DFT results

[PBE with spin-orbit coupling] GeIrLi2Mg (R3m, no. 160): mean PBE spin splitting at E_F = 216 meV
[r2SCAN+U] Cd2Mn3O8 (C2/m, no. 12): minimum splitting between the top two valence bands near the VBM = 0.15 eV, smallest principal effective mass of holes = 2.23 m_0, maximum eigenvalue of the hole effective-mass tensor = 8.22 m_0, splitting between the top two valence bands at the VBM = 0.52 eV, energy of the lowest opposite-spin conduction state above the conduction band minimum = 0.59 eV, absolute VBM offset between spin channels = 0.34 eV
[r2SCAN+rVV10] INaO6Sr2 (R-3, no. 148): E_form = -2.06 eV atom⁻¹
[PBE0] AlF6Lu (Fm-3m, no. 225): E_form = -4.00 eV atom⁻¹
[r2SCAN+rVV10] PbHSCl (C2/m): Cl EFG V_zz = 5.48 10²¹ V/m², field-gradient asymmetry (V_xx − V_yy)/V_zz at the Cl nucleus = 0.03, ³⁵Cl nuclear quadrupole resonance frequency = 5.41 MHz, magnitude of the quadrupole coupling constant (QCC) of ³⁵Cl = 10.82 MHz
[r2SCAN] IrNdSi3 (I4mm, no. 107) (remark: 4f moments left out): net magnetization = 0.00 μB/atom
[HSE06] O7Rb2SrTa2 (I4/mmm, no. 139): calculated E_gap = 3.61 eV
[r2SCAN] B2CLuNi2 (I4/mmm, no. 139): E_form = -0.55 eV atom⁻¹
[Boltzmann equation in PET-MAD, on a structure that the potential relaxed and DFT didn't] Al2CuP3SeSi (Pmn21, no. 31), temperature: 300: coherence (tunnelling) conductivity normalised to total κ_L at 300 K (BTE, MLIP force constants) = 1 %, four-phonon scattering fraction for heat-carrying phonons at 300 K (BTE, MLIP) = 6 %, Λ at κ_cum/κ_L = 0.5 (MLP-based phonon BTE, 300 K) = 196.1 nm
[HSE06+D3] BiBr2F (Pmmn): calculated E_gap = 3.01 eV
[r2SCAN+rVV10] B2CoLuRh2 (Cmmm, no. 65): E_form = -0.66 eV atom⁻¹
[r2SCAN] fluorite-type CoSi2: E_form = -0.40 eV atom⁻¹ [measured: formation enthalpy -102.9 kJ/mol]
[r2SCAN] PdSb (Pm-3m, no. 221): D_calc = 9.72 g cm⁻³, energy above the convex hull of competing phases = 251 meV per atom, atomisation energy per atom = 3.50 eV atom⁻¹, total density of states (TDOS) at E_F = 0.41 per eV per atom [measured: PdSb (sudburyite, P63/mmc): density 9.37 g/cm³]
[r2SCAN] Ce2ON2 (P-3m1), temperature: 300: largest principal value of the r2SCAN BTE lattice thermal conductivity tensor at 300 K = 4.66 W/m·K, mean κ_lat at 300 K with no phonon–isotope scattering (r2SCAN phonon BTE) = 4.62 W/m·K, four-phonon scattering fraction for heat-carrying modes at 300 K from the Boltzmann transport equation with r2SCAN = 18 %, phonon MFP at 50% of cumulative κ_L at 300 K from the Boltzmann transport equation with r2SCAN = 9.6 nm
[r2SCAN+rVV10] ClSeTl3 (Cmcm, no. 63): maximum eigenvalue of the hole effective-mass tensor = 0.67 m_0, splitting between the top two valence bands at the VBM = 0.59 eV, smallest vertical gap to the next band up among states near the conduction band edge = 0.88 eV, minimum splitting between the top two valence bands near the VBM = 0.47 eV, averaged effective mass of the heavier carrier type (electron or hole) = 0.32 m_0
[r2SCAN] AlPdYb (Pnma, no. 62): D_calc = 8.65 g cm⁻³, energy above the convex hull of competing phases = -28 meV per atom, atomisation energy per atom = 4.09 eV atom⁻¹, total density of states (TDOS) at E_F = 0.91 per eV per atom
[r2SCAN] GeRb2Se3 (C2/m, no. 12): E_form = -1.03 eV atom⁻¹
[r2SCAN] K2TeS2 (Imm2): average volume per atom = 29.6 A^3/atom
[r2SCAN] Ba4O6Zr (R-3c, no. 167): D_calc = 6.05 g cm⁻³, energy above the convex hull of competing phases = 53 meV per atom, atomisation energy per atom = 5.91 eV atom⁻¹
[PBEsol] BiCdNi3S2 (R-3m, no. 166): net magnetization = 0.00 μB/atom
[rev-vdW-DF2] Sb4Te3Se3 (Cm): E_form = -0.20 eV atom⁻¹
[r2SCAN+rVV10] Bi5La3Mg (P63/mcm, no. 193): E_form = -0.90 eV atom⁻¹
[a calculation of masses (PBEsol's bands fitted to HSE06's, with spin-orbit coupling)] AlIMgTe2 (P3m1, no. 156): electron Fermi-surface complexity factor calculated with the HSE06 hybrid functional = 9.2, conduction-band DOS effective mass from HSE06 = 1.66 m_0, HSE06 electron effective mass along the lightest direction = 0.27 m_0, m_e* (HSE06, heaviest direction) = 1.50 m_0, smallest HSE06-calculated vertical energy difference between the electron band and the next band near the CB edge = 0.52 eV, assured electron complexity factor (HSE06) = 1.6
[r2SCAN] GaSi3P (Pmn21): E_form = -0.20 eV atom⁻¹
[PBEsol] Al2Si2Y (P-3m1, no. 164): ρ_ph(300 K) along the most conductive axis = 10.06 micro-ohm cm, electrical resistivity anisotropy ratio (max/min) = 9.36, resistivity of a square wire of width 8 nm at 300 K = 19.6 micro-ohm cm
[r2SCAN] CrGeS4Tl (Pm, no. 6): conduction-band density of states effective mass = 1.06 m_0, m*_e along the lightest axis = 0.61 m_0, heaviest principal electron mass = 2.48 m_0, energy separation to the next conduction band at the CBM = 1.27 eV, density of states effective mass of holes m_dh = 3.38 m_0, smallest principal effective mass of holes = 1.09 m_0
[linear response in r2SCAN] Ag3O (P-31m, no. 162): electron-phonon coupling parameter λ_el-ph = 0.14
[HSE06] I5InPb (P4/n, no. 85): calculated E_gap = 2.32 eV
[r2SCAN] Br2FRb (P4/mmm, no. 123): calculated Kane energy E_P of the lowest direct interband transition = 0.04 eV
[r2SCAN] AlGeLuO5 (Pbam, no. 55), element: Al: Al EFG V_zz = 2.01 10²¹ V/m², field-gradient asymmetry (V_xx − V_yy)/V_zz at the Al nucleus = 0.05, ²⁷Al quadrupolar coupling constant = 7.11 MHz, highest ²⁷Al NQR frequency = 2.13 MHz
[r2SCAN] Li2MgSb2Sr (P-3m1, no. 164): static ε_r = 20.7
[r2SCAN] ordered K2.5Li2.5Sb (P3m1, no. 156): D_calc = 1.63 g cm⁻³, energy above the convex hull of competing phases = 38 meV per atom, atomisation energy per atom = 1.88 eV atom⁻¹, total density of states (TDOS) at E_F = 0.31 per eV per atom